Simulation summary

## Mn₃N₂ in I4/mmm, uniaxially strained by +3% along [001]
r2SCAN results
remark: not the ground state
magnetic moment: 1.83 μB/atom

## TaIrCo₄ in F4̄3m
HSE06 results
remark: doubtful: the run may have ended in a false, metastable or unconverged electronic or spin state
magnetic moment: 1.33 μB/atom

## HfCoNi4 in F-43m, on the lattice of HfPtNi4
PBEsol results
magnetic moment: 0.39 μB/atom

## Fe₇Ni₂ in P3̄m1
LDA results
magnetic moment: 2.12 μB/atom

## BaLuCuFeO₅ in P4mm, +1.5% strain along [110], no Poisson relaxation
MS-PBEl results
remark: not the ground state
magnetic moment: 0.54 μB/atom

## EuAgTeF in P4/nmm
r2SCAN results
magnetic moment: 1.75 μB/atom

## MoCoCu₂ in P4/mmm, keeping the MoCoNi₂ lattice
r2SCAN results
magnetic moment: 0.71 μB/atom

## CoRuAl in I4mm
LDA (VWN) results
magnetic moment: 0.61 μB/atom